Calculated properties

| Formula | System | Method | Remark | Result |
|---|---|---|---|---|
| aqueous cleavage of the Si-O bond of Si(CH=CH2)(OH)2-OSiH3 (a cluster model of a low-k film or a silane's monolayer) by acid hydrolysis with H3O⁺ | 3 further explicit waters, etchant at 1 mol/L, associative path | PBE0-D3(BJ)/SMD//B3LYP-D4 | this method missed its lab check; a structure keeps a stray imaginary mode; probably too high, as the hydronium must stay beside the bond | free energy of activation ΔG_act (25 °C, max. rise from reactants or any prior minimum) 87.2 kJ/mol; common logarithm of the transition-state theory (TST) rate per bond per second in 1 molar etchant at 25 °C -2.5 |
| aqueous cleavage of the Si-Si bond of SiF-Si under the dimer of a nine-atom cage cut from Si(100) and capped with H (a cluster model of silicon) by HF | 3 further explicit waters, etchant at 1 mol/L, associative path | LC-ωPBE-D3(BJ)/SMD//B3LYP-D4 | this method missed its lab check | free energy of activation ΔG_act (25 °C, max. rise from reactants or any prior minimum) 100.4 kJ/mol; common logarithm of the transition-state theory (TST) rate per bond per second in 1 molar etchant at 25 °C -4.8 |
| Si–O bond cleavage in SiF3-OSi(OH)3 (a cluster model of SiO2) by H3PO4 together with H3O⁺ in aqueous solution | 3 further explicit waters, etchant at 1 mol/L, its parts already together, associative path | r²SCAN-D4/SMD//B3LYP-D4 | this method missed its lab check | free energy of activation ΔG_act (25 °C, max. rise from reactants or any prior minimum) 45.7 kJ/mol; log₁₀(k_TST/s⁻¹) per bond (25 °C, [preassociated etchant] = 1 M) 4.8 |
| reaction of H3PO4(aq) with the low-k SiOCH model cluster Si(OH)3-CH3 that cleaves the Si–C bond | 3 further explicit waters, etchant at 1 mol/L, dissociative path | ωB97M-V/C-PCM//B3LYP-D4 | this method missed its lab check | free energy of activation ΔG_act (25 °C, max. rise from reactants or any prior minimum) 172.9 kJ/mol; common logarithm of the transition-state theory (TST) rate per bond per second in 1 molar etchant at 25 °C -17.5 |
| cleavage of the V–O bond by H2O2 (O–O bond retained) in water for the VO(OH)2-OVO(OH)2 cluster model of V2O5 | 3 further explicit waters, etchant at 1 mol/L, a path on which the metal first binds the new group | ωB97M-V/C-PCM//B3LYP-D4 | this method missed its lab check; the metal has fewer neighbors than in many solids, so may react far more easily than its film; the metal may hold too few waters; ωB97M-V's barriers on metals are below measured ones; forms with a further bridge, which can be much lower, were left out | free energy of activation ΔG_act (25 °C, max. rise from reactants or any prior minimum) 58.8 kJ/mol; common logarithm of the transition-state theory (TST) rate per bond per second in 1 molar etchant at 25 °C 2.5 |
| the aqueous cleavage of the Hf-O bond of HfF3-OSi(OH)3 (a cluster model of a silicate of Hf) by HF2⁻ | 3 further explicit waters, etchant at 1 mol/L, an alternative to the lowest path found, a path on which the metal first binds the new group | ωB97M-V/C-PCM//B3LYP-D4 | this method missed its lab check; the metal has fewer neighbors than in many solids, so may react far more easily than its film; the metal may hold too few waters; ωB97M-V's barriers on metals are below measured ones; forms with a further bridge, which can be much lower, were left out | free energy of activation ΔG_act (25 °C, max. rise from reactants or any prior minimum) 59.2 kJ/mol |
| water-induced Si–O bond rupture facilitated by aqueous NH3 in the organosilicate low-k model compound Si(CH3)3-OSiH3 | 3 further explicit waters, etchant at 1 mol/L, direct path with no adduct | ωB97M-V/SMD//B3LYP-D4 | this method missed its lab check | free energy of activation ΔG_act (25 °C, max. rise from reactants or any prior minimum) 93.4 kJ/mol; common logarithm of the transition-state theory (TST) rate per bond per second in 1 molar etchant at 25 °C -3.6; log_10 of the second-order transition-state theory rate constant per bond in M⁻¹ s⁻¹ (25 °C, dilute limit) -3.6 |
| aqueous cleavage of the Si-O bond of Si(C2H5)(OH)2-OSiH3 (a cluster model of a low-k film or a silane's monolayer) by HF with H3O⁺ | 3 further explicit waters, etchant at 1 mol/L, its parts already together, associative path | ωB97M-V/C-PCM//B3LYP-D4 | this method missed its lab check | free energy of activation ΔG_act (25 °C, max. rise from reactants or any prior minimum) 62.8 kJ/mol; log₁₀(k_TST/s⁻¹) per bond (25 °C, [preassociated etchant] = 1 M) 1.8 |
| HF-induced B–O bond rupture in aqueous solution for the borosilicate glass model B(OH)2-OSi(OH)3 | 3 further explicit waters, etchant at 1 mol/L, associative path | PBE0-D3(BJ)/SMD//B3LYP-D4 | this method missed its lab check | free energy of activation ΔG_act (25 °C, max. rise from reactants or any prior minimum) 47.3 kJ/mol; common logarithm of the transition-state theory (TST) rate per bond per second in 1 molar etchant at 25 °C 4.5 |
| Ga-P bond breaking by acid hydrolysis (H3O⁺, aqueous) in the Ga(OH)2(H2O)-PH2 cluster model of GaP | 3 further explicit waters, etchant at 1 mol/L, hydrolysis | DLPNO-CCSD(T)/CBS//B3LYP-D4 plus ωB97M-V/SMD solvation | this method missed its lab check; the metal has fewer neighbors than in many solids, so may react far more easily than its film; the metal may hold too few waters; ωB97M-V's barriers on metals are below measured ones | free energy of activation ΔG_act (25 °C, max. rise from reactants or any prior minimum) 67.1 kJ/mol; common logarithm of the transition-state theory (TST) rate per bond per second in 1 molar etchant at 25 °C 1.0 |
| wet-etch step in which aqueous OH⁻ breaks the Si-O bond of the SiO2 cluster model SiF3-OSi(OH)2F | 3 further explicit waters, etchant at 1 mol/L, an alternative to the lowest path found, associative path | ωB97M-V/C-PCM//B3LYP-D4 | this method missed its lab check; the vibrations don't confirm a saddle | free energy of activation ΔG_act (25 °C, max. rise from reactants or any prior minimum) 78.0 kJ/mol |
| the aqueous cleavage of the Si-O bond of Si(OSiH3)F2-OSiH3 (a cluster model of SiO2) by HCl | 3 further explicit waters, etchant at 1 mol/L, its parts already together, an alternative to the lowest path found, direct path with no adduct | ωB97M-V/C-PCM//B3LYP-D4 | this method missed its lab check | free energy of activation ΔG_act (25 °C, max. rise from reactants or any prior minimum) 94.0 kJ/mol |
| Si nitride Si-N bond cleavage by OH⁻ (Si(NHSiH3)F2-NHSiH3 cluster, aqueous phase) | 3 further explicit waters, etchant at 1 mol/L, associative path | LC-ωPBE-D3(BJ)/SMD//B3LYP-D4 | this method missed its lab check; ωB97M-V's Si-N barriers are far below those from measured etch rates | free energy of activation ΔG_act (25 °C, max. rise from reactants or any prior minimum) 52.1 kJ/mol; common logarithm of the transition-state theory (TST) rate per bond per second in 1 molar etchant at 25 °C 3.7 |
| Si–N bond cleavage by HF together with H3O⁺ in the silicon nitride cluster model Si(NH2)3-N(SiH3)2 in aqueous solution | 3 further explicit waters, etchant at 1 mol/L, its parts already together, an alternative to the lowest path found, associative path | ωB97M-V/C-PCM//B3LYP-D4 | this method missed its lab check; ωB97M-V's Si-N barriers are far below those from measured etch rates | free energy of activation ΔG_act (25 °C, max. rise from reactants or any prior minimum) 97.7 kJ/mol |
| hydrolysis of the Si–Ge bond in the SiGe cluster model SiHF2-GeH3 by H2O in aqueous solution | 3 further explicit waters, in pure water, associative path | ωB97M-V/C-PCM//B3LYP-D4 | this method missed its lab check; ωB97M-V's barriers for Ge and SiGe are far above those from measured etch rates | free energy of activation ΔG_act (25 °C, max. rise from reactants or any prior minimum) 71.3 kJ/mol; per-bond log10 TST rate (rate in s⁻¹) in water alone at T = 25 °C 0.3 |
| Si-H scission by F⁻(aq) (SiGe model cluster: Si(GeH3)2(OH)-H) | 3 further explicit waters, etchant at 1 mol/L, associative path | ωB97M-V/SMD//B3LYP-D4 | this method missed its lab check; rough, as its top isn't a saddle | free energy of activation ΔG_act (25 °C, max. rise from reactants or any prior minimum) 88.0 kJ/mol; common logarithm of the transition-state theory (TST) rate per bond per second in 1 molar etchant at 25 °C -2.6; log_10 of the second-order transition-state theory rate constant per bond in M⁻¹ s⁻¹ (25 °C, dilute limit) -2.6 |
| the aqueous oxidation of the Ge-Si bond of Ge(OH)3-SiH3 (a cluster model of SiGe) by H2O2 | 3 further explicit waters, etchant at 1 mol/L, multistep oxidation | LC-ωPBE-D3(BJ)/SMD//B3LYP-D4 | this method missed its lab check; ωB97M-V's barriers for Ge and SiGe are far above those from measured etch rates | free energy of activation ΔG_act (25 °C, max. rise from reactants or any prior minimum) 118.6 kJ/mol; common logarithm of the transition-state theory (TST) rate per bond per second in 1 molar etchant at 25 °C -8.0 |
| the aqueous cleavage of the Zr-O bond of Zr(OH)3-OZr(OH)3 (a cluster model of ZrO2) by H2PO4⁻ | 3 further explicit waters, etchant at 1 mol/L, an alternative to the lowest path found, a path on which the metal first binds the new group | r²SCAN-D4/SMD//B3LYP-D4 | this method missed its lab check; the metal has fewer neighbors than in many solids, so may react far more easily than its film; the metal may hold too few waters; ωB97M-V's barriers on metals are below measured ones; forms with a further bridge, which can be much lower, were left out | free energy of activation ΔG_act (25 °C, max. rise from reactants or any prior minimum) 48.3 kJ/mol |
| Si–O bond cleavage by aqueous OH⁻ in the low-k organosilicate cluster model Si(CH3)3-OSiH3 | 3 further explicit waters, etchant at 1 mol/L, associative path | r²SCAN-D4/SMD//B3LYP-D4 | this method missed its lab check | free energy of activation ΔG_act (25 °C, max. rise from reactants or any prior minimum) 70.6 kJ/mol; common logarithm of the transition-state theory (TST) rate per bond per second in 1 molar etchant at 25 °C 0.4 |
| Si-H bond oxidation by HO2⁻ in water (Si cluster model Si(SiH3)2(OH)-H) | 3 further explicit waters, etchant at 1 mol/L, multistep oxidation | ωB97M-V/C-PCM//B3LYP-D4 | this method missed its lab check | free energy of activation ΔG_act (25 °C, max. rise from reactants or any prior minimum) 58.6 kJ/mol; common logarithm of the transition-state theory (TST) rate per bond per second in 1 molar etchant at 25 °C 2.5 |
| aqueous cleavage of the Si-F bond of Si(SiH3)3-F (a cluster model of silicon after a halogen's etch) by HO2⁻ (keeping its O-O bond) | 3 further explicit waters, etchant at 1 mol/L, an alternative to the lowest path found, associative path | ωB97M-V/C-PCM//B3LYP-D4 | this method missed its lab check; rough, as a constrained structure stands in for a saddle | free energy of activation ΔG_act (25 °C, max. rise from reactants or any prior minimum) 51.8 kJ/mol |
| rupture of the Si–H bond in Si(OH)2F-H on reaction with F⁻ in aqueous medium | 3 further explicit waters, etchant at 1 mol/L, associative path | r²SCAN-D4/SMD//B3LYP-D4 | this method missed its lab check | free energy of activation ΔG_act (25 °C, max. rise from reactants or any prior minimum) 60.1 kJ/mol; common logarithm of the transition-state theory (TST) rate per bond per second in 1 molar etchant at 25 °C 2.3 |
| water-induced Si–O bond rupture facilitated by aqueous H3PO4 in the organosilicate low-k model compound Si(OSiH3)(CH3)2-OSiH3 | 3 further explicit waters, etchant at 1 mol/L, an alternative to the lowest path found, associative path | ωB97M-V/C-PCM//B3LYP-D4 | this method missed its lab check | free energy of activation ΔG_act (25 °C, max. rise from reactants or any prior minimum) 121.6 kJ/mol |
| breaking of the Si-Ge bond in a cluster model of SiGe, SiH(GeH3)(SiH3)-GeH3, on reaction with F⁻ in the aqueous phase | 3 further explicit waters, etchant at 1 mol/L, an alternative to the lowest path found, associative path | r²SCAN-D4/SMD//B3LYP-D4 | this method missed its lab check; rough, as a constrained structure stands in for a saddle; ωB97M-V's barriers for Ge and SiGe are far above those from measured etch rates | free energy of activation ΔG_act (25 °C, max. rise from reactants or any prior minimum) 94.1 kJ/mol |
| aqueous-phase oxidation of Ge(GeH3)(SiH3)(OH)-SiH3 (a model cluster for SiGe) with H2O2 at the Ge-Si bond | 3 further explicit waters, etchant at 1 mol/L, an alternative to the lowest path found, multistep oxidation | PBE0-D3(BJ)/SMD//B3LYP-D4 | this method missed its lab check; rough, as a constrained structure stands in for a saddle; ωB97M-V's barriers for Ge and SiGe are far above those from measured etch rates | free energy of activation ΔG_act (25 °C, max. rise from reactants or any prior minimum) 83.9 kJ/mol |
| HF attack on SiH2(NH2)–NHSiH3 (molecular model of hydrogen-rich SiN_x or polysilazane) in water with cleavage of the Si–N bond | 3 further explicit waters, etchant at 1 mol/L, an alternative to the lowest path found, associative path | LC-ωPBE-D3(BJ)/SMD//B3LYP-D4 | this method missed its lab check; ωB97M-V's Si-N barriers are far below those from measured etch rates | free energy of activation ΔG_act (25 °C, max. rise from reactants or any prior minimum) 71.0 kJ/mol |
| Ge(SiH3)(OH)2-H + HO2⁻ reaction (Ge-H oxidation in water, cluster model of SiGe) | 3 further explicit waters, etchant at 1 mol/L, one-step oxidation | r²SCAN-D4/SMD//B3LYP-D4 | this method missed its lab check; ωB97M-V's barriers for Ge and SiGe are far above those from measured etch rates | free energy of activation ΔG_act (25 °C, max. rise from reactants or any prior minimum) 51.9 kJ/mol; common logarithm of the transition-state theory (TST) rate per bond per second in 1 molar etchant at 25 °C 3.7 |
| attack of H3PO4 on Si(OH)3-OHf(OH)3 (a cluster representing hafnium silicate) that breaks the Si–O bond in water | 3 further explicit waters, etchant at 1 mol/L, associative path | ωB97M-V/SMD//B3LYP-D4 | this method missed its lab check; the metal has fewer neighbors than in many solids, so may react far more easily than its film; the metal may hold too few waters; forms with a further bridge, which can be much lower, were left out | free energy of activation ΔG_act (25 °C, max. rise from reactants or any prior minimum) 63.9 kJ/mol; common logarithm of the transition-state theory (TST) rate per bond per second in 1 molar etchant at 25 °C 1.6 |
| aqueous cleavage of the Si-N bond of Si(OSi(OH)3)(OH)2-NHSiH3 (a cluster model of nitride with silica on it) by HF with H3O⁺ | 3 further explicit waters, etchant at 1 mol/L, its parts already together, associative path | ωB97M-V/C-PCM//B3LYP-D4 | this method missed its lab check; ωB97M-V's Si-N barriers are far below those from measured etch rates | free energy of activation ΔG_act (25 °C, max. rise from reactants or any prior minimum) 22.6 kJ/mol; log₁₀(k_TST/s⁻¹) per bond (25 °C, [preassociated etchant] = 1 M) 8.8 |
| hydrolysis of the Ge-H bond of Ge(SiH3)F2-H (SiGe cluster model) in water | 3 further explicit waters, in pure water, associative path | ωB97M-V/SMD//B3LYP-D4 | this method missed its lab check; ωB97M-V's barriers for Ge and SiGe are far above those from measured etch rates | free energy of activation ΔG_act (25 °C, max. rise from reactants or any prior minimum) 118.9 kJ/mol; per-bond log10 TST rate (rate in s⁻¹) in water alone at T = 25 °C -8.0 |
| Ge–O bond cleavage in Ge(OH)3-OGe(OH)3 (GeO2 cluster model) by two HF molecules in aqueous solution | 3 further explicit waters, etchant at 1 mol/L, its parts already together, an alternative to the lowest path found, associative path | r²SCAN-D4/SMD//B3LYP-D4 | this method missed its lab check | free energy of activation ΔG_act (25 °C, max. rise from reactants or any prior minimum) 33.8 kJ/mol |
| H3PO4 attack with Si–N bond breaking at the Si(OH)2-NH site of a Si(OH)2NH(SiH2NH) ring cluster representing silicon nitride in aqueous medium | 3 further explicit waters, etchant at 1 mol/L, associative path | ωB97M-V/SMD//B3LYP-D4 | this method missed its lab check; rough, as its top isn't a saddle; ωB97M-V's Si-N barriers are far below those from measured etch rates | free energy of activation ΔG_act (25 °C, max. rise from reactants or any prior minimum) 11.2 kJ/mol; common logarithm of the transition-state theory (TST) rate per bond per second in 1 molar etchant at 25 °C 10.8 |